{"formula": "Zr₃Si₂GeN₈", "sg": "C2", "xc": "DFT (PBE)", "remark": "doubtful: the cell and its end members may not have kept one structure", "formation energy referenced to the C2 phases of Zr₃Ge₃N₈ and Zr₃Si₃N₈ [meV/atom]": -37.82}